First-principles data

| compound | space group | system | method | remark | result |
|---|---|---|---|---|---|
| hydroxylated m-ZrO₂(-111) slab with 4.5 bridge-bonded OH per nm² of surface | - | Cl atom (in Cl3Ti; bonded to Ti) of the adsorbed product of the step O-H* + TiCl4 → O-TiCl3* + HCl, surface coverage 0.75 nm⁻² | HSE06 ΔSCF on r²SCAN+rVV10 geometries | not checked against measurements; the product may have lower forms | E_B(Cl 2p3/2) − E_B(Cl 2p3/2, Cl bonded to Ti in TiCl₄ gas) -3.30 eV |
| dissociation of Al(CH₃CH(CH₂)CH₃)2(Me-amd)* into Al(CH₃CH(CH₂)CH₃)2* and Me-amd* on Al/Ru-terminated RuAl(110) | - | Me-amd: N,N'-dimethylacetamidinate | harmonic transition-state theory on optB88-vdW//rev-vdW-DF2 | the same calculation in rev-vdW-DF2 missed its lab check on barriers | log10 of the forward rate coefficient in s⁻¹ at 200 °C 8.7; log10 of the forward rate coefficient in s⁻¹ at 300 °C 9.6; log10 of the forward rate coefficient in s⁻¹ at 400 °C 10.3; log₁₀(k_−1/s⁻¹), reverse step, per site with θ = 1 for each reacting adsorbate, T = 300 °C 8.2; log10 of the reactive sticking coefficient at 300 °C 0.0 |
| a free-standing (112) film of 8 cation layers cut from tetragonal (P42/nmc) HfO2 | - | indexed on a 3.6 × 3.6 × 5.2 Å cell, with 1 × (O added as a peroxide) on each face per 36 Å² cell | r²SCAN+rVV10 | not checked against measurements | percent change in the distance between cation planes 1 and 2 with respect to the bulk (counting inward from each surface and averaging the two) -14.4 %; percent change in the distance between cation planes 2 and 3 with respect to the bulk (counting inward from each surface and averaging the two) 6.2 %; percent change in the distance between cation planes 3 and 4 with respect to the bulk (counting inward from each surface and averaging the two) 2.0 %; percent change in the distance between cation planes 4 and 5 with respect to the bulk (counting inward from each surface and averaging the two) -3.3 % |
| amorphous GaZnO_x (Ga/Zn = 1/5) | - | O atom (bonded to 4 Zn; 3.96 Å from the defect) at an O vacancy holding one H (charge +1; as H on metal; the missing O was bonded to 4 Zn; nearest metals Zn at 1.6 Å, Zn at 2.0 Å, Zn at 2.1 Å, Zn at 2.9 Å and Zn at 3.5 Å) | HSE06 on r²SCAN geometries | such values missed their lab check; a learned potential made the glass | NQCC C_Q for ¹⁷O -2.44 MHz |
| perovskite BaZrO₃ with 1 La_Ba and 1 Na_Ba substitutions in 8 formula units | - | zero-stress geometry in P-4m2, lowest-energy atomic arrangement found, axes chosen so that a_pc ≤ b_pc ≤ c_pc | LDA | the same calculation in r2SCAN+rVV10 missed its lab check | soft-mode frequency along the a axis 64 1/cm; soft-mode wavenumber along b 64 1/cm; soft-mode frequency ω_s in the c direction 60 1/cm; a-axis soft-mode contribution normalized to the a-axis ionic dielectric constant 0.15; ratio of the soft-mode dielectric strength to the ionic permittivity along b 0.15; fraction of the c-axis ionic permittivity due to the soft mode 0.26 |
| diamond cubic Si | Fd-3m | C on Si's site next to C on Si's site, net spin 0 μB at charge 0 and 1 μB at charge -1 | r²SCAN + one-dimensional multiphonon theory with HSE06 coupling | the spin is unsure; may be a broken-symmetry spin state; the pair isn't bound at some charges; such values missed their lab check badly, and real capture can be far faster | σ_n(T = 300 K) for direct multiphonon capture of an electron at a defect of charge 0 5.5e-20 cm² |
| alpha-Al₂O₃ | R-3c | Y on the Al site paired with Y on the Al site (Y(Al)–Y(Al)), global-minimum configuration found for each charge state | HSE06 | the supercell may bias an open shell's anisotropy; not checked against measurements | change in defect formation energy at -1.5% volumetric strain under hydrostatic deformation, charge state -1, Fermi level at the VBM 704 meV; change in defect formation energy at +1.5% volumetric strain under hydrostatic deformation, charge state -1, Fermi level at the VBM -690 meV; formation enthalpy change of the defect in charge state -1 with -2% equibiaxial strain in the (001) plane, Fermi energy at the valence-band edge 1730 meV; change in defect formation energy at -1% strain under uniaxial stress along [100] for charge state -1, most favorable orientation, Fermi level at the VBM 235 meV; change in defect formation energy at +1% strain under uniaxial stress along [100] for charge state -1, most favorable orientation, Fermi level at the VBM -395 meV |
| amorphous InGaZnO4 (cooled at 3 K/ps) | - | O atom (neighbours Ga at 1.84 Å (which has 4 O), Zn at 2.02 Å (4 O), In at 2.18 Å (5 O), Zn at 2.20 Å (5 O)), defect-free, quenched sample 5, 1 eV broadening, energy scale calibrated to ZnO's measured peak | r²SCAN with half a core hole | such values missed their lab check; a learned potential made the glass | O K-edge absorption threshold (taken at a cross-section of 0.25 Mb) 531.76 eV; O K-edge XAS centroid (528–548 eV) 538.74 eV; X-ray absorption peak energy E_p (O K edge, 1st of 2 peaks) 535.7 eV; O K-edge absorption peak energy (2nd of 2 peaks) 540.2 eV |
| SiO₂(101) (α-cristobalite, 4.9 single silanols/nm²) | - | band of the Si-O stretch of OH bonded to Si (2 modes per cell) at the reacting site after the step O-HfCl3* + NH3 → O-HfCl2(NH2)* + HCl (earlier: HfCl4 binds at O-H and loses Cl as HCl), A_cell = 1.6 nm² | r²SCAN+rVV10 | such values missed their lab check in r2SCAN+rVV10; the product may have lower forms | intensity-weighted average harmonic wavenumber 974 1/cm; harmonic frequency of the deuterated isotopologue (D replacing H) 965 1/cm |
| Mo | Im-3m | ordered Li-for-Mo substitution (1 per 16 Mo sites), Mo₁₅Li cell in Pm-3m, no net charge | r2SCAN | - | average cell edge a reduced to the host unit cell 3.139 Å |
| clean Ru(0001) surface | - | surface Ru atom (bonded to 9 Ru, and to C of the adsorbate; level with the adsorbate-free surface's top heavy atom; one of 2 alike) beside intact adsorbed Mo(C6H6)2, surface coverage 0.99 nm⁻² | RPBE ΔSCF on r²SCAN+rVV10 geometries | its lab check passed, but had no case like this; partly dissociated, with a bond stretched by over 18%; at best metastable, as a reacted form is lower | Ru 3d5/2 BE (vs. E_F, one-point calibration to experiment) 279.69 eV; XPS chemical shift of Ru 3d5/2 from the substrate component -0.31 eV |
| O3 adsorbed on Ir(211) precovered with 1.6 (Cp) per nm² | - | 1.82 nm² cell | optB88-vdW//rev-vdW-DF2 | the same calculation in rev-vdW-DF2 missed its lab check on clean surfaces; includes a transfer of charge that depends on the cell, and is probably overstated; an adsorbed state may be short-lived; only a state on top of the layer, and a chemisorbed one may have been missed; it may split as it lands | E_ads (negative if bound) -0.89 eV |
| amorphous GaZnO_x (Ga/Zn = 2/1) | - | 12 O atoms (those within 4 Å of the defect) at an O vacancy (charge 0; the missing O was bonded to 2 Ga and 1 Zn; nearest metals Ga at 1.5 Å, Ga at 1.7 Å, Zn at 2.6 Å, Zn at 3.2 Å and Ga at 3.6 Å) | r2SCAN | not checked against measurements; a learned potential made the glass | average initial-state O 1s core-level binding energy shift relative to the same atoms in the defect-free structure 0.01 eV |
| amorphous GaZnO_x (Ga/Zn = 5/1) | - | O atom (neighbours Ga at 1.83 Å (which has 4 O), Ga at 1.91 Å (4 O), Zn at 2.00 Å (5 O); 2.59 Å from the defect) at an O vacancy (charge 0; the missing O was bonded to 3 Ga; nearest metals Ga at 1.5 Å, Ga at 1.8 Å, Ga at 2.4 Å, Zn at 3.2 Å and Ga at 3.5 Å) | r²SCAN with a full core hole | such values missed their lab check; a learned potential made the glass | O K-edge XAS onset shift vs. the same atom in the defect-free structure 0.02 eV; O K-edge XANES centroid shift (same atom, with defect minus without) -0.33 eV |
| AlH(CH₃)₂ adsorbed at 8.8 Cl nm⁻² precoverage on the Al-terminated γ-TiAl(110) surface | - | lateral cell area: 1.37 nm² | RPBE//rev-vdW-DF2 | the same calculation in rev-vdW-DF2 missed its lab check on clean surfaces; the surface itself rearranges; the layer rearranges into a lower form than its reference; it may split as it lands; the layer has a lower arrangement that the search missed; the search may have missed a lower arrangement of the layer; may include a further rebuilding of the surface; the layer is metastable | E_ads (negative if bound) -0.66 eV |
| amorphous InZnO_x (In/Zn = 1/3) | - | Zn atom (bonded to 4 O; to 5 O without the defect; 2.26 Å from the defect) at an O vacancy with one H 2.1 Å away (charge -1; as H on metal; the missing O was bonded to 2 In and 2 Zn; the metals nearest to the vacant site are Zn at 1.7 Å, In at 2.0 Å, Zn at 2.3 Å, In at 2.6 Å and Zn at 2.6 Å) | HSE06 on r²SCAN geometries | such values missed their lab check; a learned potential made the glass; it may ionize in a larger cell; metals trap two of the electrons, and in HSE06 such forms are almost never as stable as charge +1 | ⁶⁷Zn quadrupole coupling constant (C_Q) -13.5 MHz |
| Ta₂AlC (tantalum aluminum carbide) | P6₃/mmc | Mg at an interstitial site (Mgᵢ) | RPBE on r²SCAN geometries | not checked against measurements; it pushes an atom of Al off its site | heat of solution of Mg from bulk magnesium 2.94 eV |
| amorphous In₂O₃ (a-In₂O₃) | - | In atom (bonded to 5 O; 2.95 Å from the defect) at an O vacancy holding one H (charge +1; as H on metal; the missing O was bonded to 4 In; nearest metals In at 2.0 Å, In at 2.1 Å, In at 2.2 Å, In at 2.9 Å and In at 3.5 Å) | LAK on r²SCAN geometries | such values missed their lab check, which had only other elements; a learned potential made the glass | ¹¹⁵In NQCC (C_Q) -358 MHz |
| (0001)-oriented β-Si₃N₄ covered by NH₂ and NH species at respective areal densities of 6.0 and 6.0 per nm² | - | etch step (*N)2(*NH)Si(CF3) + HF(g) → (*N)2SiF(CF3) + *NH2 (HF breaking the Si-N back bond (to *NH)), 1.50 nm² slab model | r²SCAN+rVV10 | not checked against measurements | energy change on adsorption of the intact reactant (negative if bound) -0.81 eV |
| Ba+W co-substituted HfO₂ with the tetragonal P42/nmc structure (cation-site fractions: 6.25% Ba, 6.25% W) | - | unstressed, disorder represented by a single Hf₂₈Ba₂W₂O₆₄ quasirandom cell | r²SCAN+rVV10 | the tetragonal cell is distorted, and is tetragonal only on average | cell volume divided by the number of cation sites 34.18 Å^3 |
| MoO₂(NH₂)Br + NH₃ → MoO₂(NH₂)₂ + HBr (gas-phase protonolysis) | - | - | ωB97M-V//ωB97X-D3(BJ) | - | ratio of the Eckart tunneling-corrected to the uncorrected rate constant for the highest TS at 100 °C 1; ratio of the Eckart tunneling-corrected to the uncorrected rate constant for the highest TS at 200 °C 1; ratio of the Eckart tunneling-corrected to the uncorrected rate constant for the highest TS at 300 °C 1; ratio of the Eckart tunneling-corrected to the uncorrected rate constant for the highest TS at 400 °C 1 |
| perovskite BaTiO₃ with 1 La_Ba and 1 Li_Ba substitutions in 8 formula units | - | space group P4mm, lowest-energy configuration sampled, fully relaxed at zero pressure | r²SCAN+rVV10 | not checked against measurements | calculated band gap E_g 2.22 eV |
| HfSiO₄ | I4₁/amd | Mn on the Hf site (Mn(Hf)), charge -1, spin 2, about C2v symmetry, nucleus: O with 1 Si at 1.61 Å, 1 Hf at 2.07 Å and 1 Mn at 2.22 Å, 2.22 Å from the atom with the most spin, mean of 2 alike | HSE06 | - | isotropic part of the ¹⁷O hyperfine tensor -8.60 MHz; A_dip(¹⁷O) (A∥ = A_iso + 2A_dip) -1.94 MHz; e²qQ/h for ¹⁷O -3.01 MHz; asymmetry of the EFG tensor 0.71; Voronoi atomic spin population ρ 0.040 electrons; s contribution to the site's PAW-sphere spin magnetisation 0.004 electrons |
| non-crystalline ZnSnO₃ | - | reaction Sn-O + NH3 → Sn-NH2 + H-O of one molecule with one Sn-O bond, one typical reaction site, bond length 2.03 Å, first shell of the attacked Sn: 6 O, of the leaving O: 1 Zn and 2 Sn at 106° and 128° to the bond | r²SCAN+rVV10 | a learned potential made the glass; other bonds change too; rough, as the saddle's unstable mode wasn't resolved; the energy may include a settling of the glass; a higher saddle may lie on the way | zero-point energy correction to the transition-state energy relative to the free gas and the empty glass 0.10 eV |
| SiH₄* → SiH₃* + H* on Rh(111) precovered with 1.3 hfac nm⁻² | - | 1.57 nm² cell, hfac: hexafluoroacetylacetonate | harmonic transition-state theory on RPBE//rev-vdW-DF2 | an adsorbed state may be short-lived; only a state on top of the layer, and a chemisorbed one may have been missed; it may split as it lands; no saddle, as the path falls straight to the products; further bonds break past the saddle | log10 of the forward rate coefficient in s⁻¹ at 200 °C 13.0; log10 of the forward rate coefficient in s⁻¹ at 300 °C 13.1; log10 of the forward rate coefficient in s⁻¹ at 400 °C 13.1 |
| amorphous Ga₂O₃ (a-Ga₂O₃) | - | O atom (bonded to 3 Ga at 1.84 to 2.04 Å), pristine, quenched model 5 | HSE06 on r²SCAN geometries | such values missed their lab check; a learned potential made the glass | NQCC C_Q for ¹⁷O 5.77 MHz |
| otherwise H-saturated 4H-SiC(0001) | - | reaction H(g) + SiH3* → SiH2* + H2(g) (abstraction by a radical) at a surface Si atom, neighbouring Si capped by H, 0.98 nm² simulation cell | rev-vdW-DF2//r²SCAN+rVV10 | not checked against measurements | energy of adsorption before reaction, with negative values for bound states 0.00 eV; energy change on going from the separated reactants to the separated products -0.99 eV; energy of the adsorbed products relative to the separated reactants, before desorption -1.04 eV; desorption energy of the volatile product 0.05 eV |
| InF₃(01-12) surface | - | ligand transfer F* + AlCl(CH3)2 → CH3* + AlFCl(CH3), which hands CH3 to a top In atom (originally bonded to 6 F; already with 2 CH3 in place of as many F), A = 1.17 nm² per surface cell | RPBE//r²SCAN+rVV10 | r2SCAN+rVV10 missed its lab check on barriers; a higher saddle may lie on the way; a lower path may exist; other bonds change too; the barrier may be largely the molecule's release from another site | activation energy from the adsorbed state 1.07 eV; energy of the TS referenced to the separated reactants -0.34 eV; activation energy of the reverse reaction, measured from the adsorbed products 2.15 eV; overall barrier including desorption (largest rise from any state to a later one) 1.43 eV |
| amorphous In-Ga oxide (In:Ga = 1:2) | - | O atom (bonded to 2 In and 2 Ga at 1.86 to 2.26 Å), defect-free, quenched sample 4 | HSE06 on r²SCAN geometries | such values missed their lab check; a learned potential made the glass | NQCC C_Q for ¹⁷O 3.12 MHz |
| TiSi2 | Fddd | Cr on Si's site | PBEsol on r²SCAN geometries | - | μ(Cr) 0.68 μ_B |
| amorphous 2:1:1 indium-gallium-zinc oxide | - | O atom (neighbours Ga at 1.98 Å (which has 5 O), In at 2.11 Å (5 O), In at 2.20 Å (6 O), In at 2.32 Å (6 O)), pristine, quenched model 8 | LAK ΔSCF on r²SCAN geometries | not checked against measurements; a learned potential made the glass | oxygen 1s core-level binding energy minus its mean value in the film without defects 0.06 eV |
| Nb-Al compound NbAl₃ | I4/mmm | migration of the Al vacancy, self-diffusion | r2SCAN | - | relaxation volume Ω_rel of the lowest-energy state -2.3 Å^3; defect relaxation volume in the saddle-point configuration -0.8 Å^3 |